Simulation summary

r2SCAN ΔSCF on r2SCAN+rVV10 geometries gives a C atom (in a molecule with no bond to the surface; bonded to O and Ru; C-O 1.17 Å, C-Ru 1.86 Å) of intact adsorbed tricarbonyl(1,3-cyclohexadiene)ruthenium on a-SiO₂ functionalized with OH at 4.1 groups/nm² (coverage 0.69 per nm²) (remark: not checked against measurements; one small patch, and a learned potential made the glass; the surface is metastable, as it has a lower form) a core-level C 1s binding-energy shift (relative to C bonded to O and Ru in gaseous Ru(chd)(CO)3) of -0.28 eV, an initial-state part of the C 1s shift (relative to C bonded to O and Ru in gaseous Ru(chd)(CO)3) of 0.73 eV and a final-state (screening) part of the C 1s shift (relative to C bonded to O and Ru in gaseous Ru(chd)(CO)3) of -1.01 eV.